Simulation summary

Calculations on the gas-phase dissociative electron attachment e⁻ + LaOF → LaF⁻ + O with B2GP-PLYP-D3(BJ)//ωB97X-D3(BJ) (remark: not checked against measurements; spin-contaminated) yield a 0 K thermochemical limit for the reaction of 6.60 eV.